Computed values

Q: What does rev-vdW-DF2 give for a two-dimensional crystal of HfSnPtSe6?
A: The CBM depth below vacuum is 5.0 eV.

Task: estimate the PBEsol result for neutral V_Pt in Rh6PtGa (C2/m) (supercell of 32 atoms).
Answer: N(E) within ~0.4 eV of EF 1.181 states/eV per atom

Task: estimate the r2SCAN+rVV10 result for PdSiS3 (C2/m).
Answer: hole effective mass mh* harmonically averaged over directions 1.452 m0 and median ħω of optical transitions 5.088 eV

Q: What does HSE06 give for neutral V_As (site 2 of 2) in Sc4As3Se (Cmmm) (supercell of 32 atoms)?
A: The N(E) within ~0.4 eV of EF is 0.260 states/eV per atom.